## NiPd2 [Pnma], spins antiparallel between neighbouring (010) planes
DFT-r2SCAN results
D(E) averaged from about 0.4 eV below to about 0.4 eV above EF: 0.919 states/eV per atom
maximum atom-resolved spin moment: 1.137 μ_B
ΔE relative to the ferromagnetic (FM) start: 13.23 meV per Ni atom